Task: estimate the HSE06+D3(BJ) result for tin ditelluride (SnTe₂) (R-3m, no. 166) (remark: without LO-TO splitting).
Answer: maximum zone-center phonon frequency (no LO-TO splitting) 192 cm-1

Q: What does AM05 give for barium indate (Ba₂In₂O₅) (P4/mmm, no. 123) (remark: without LO-TO splitting)?
A: The maximum zone-center phonon frequency (no LO-TO splitting) is 690 cm-1.

Task: estimate the DFT-r2SCAN result for YLuO₃ (R32, no. 155) (remark: without LO-TO splitting).
Answer: maximum zone-center phonon frequency (no LO-TO splitting) 600 cm-1

Q: What does PET-MAD-S 1.6+D3(BJ) (machine-learned potential) give for Mg₃CdZn₂Se₆ (P3m1, no. 156) (remark: without LO-TO splitting)?
A: The maximum zone-center phonon frequency (no LO-TO splitting) is 338 cm-1.